Compound & Symmetry & Theory & Remark & Result \\
\hline
Sc$_2$AgZn & P4/mmm & vdW-DF3-opt1 & - & cell volume per atom 18.6 Å^3/atom \\
Ba$_2$Mn$_2$FeCoP$_4$ & C222 & PBEsol & - & ΔH$_f$ -0.90 eV/atom \\
BeZn$_3$Se$_2$Te$_2$ & Pmm2 & PBEsol & without LO-TO splitting & top zone-centre optical mode 477 cm^-1 \\
Ba$_2$C$_2$Te & C2/m & HSE06 & - & conduction-band effective mass 0.47 mₑ \\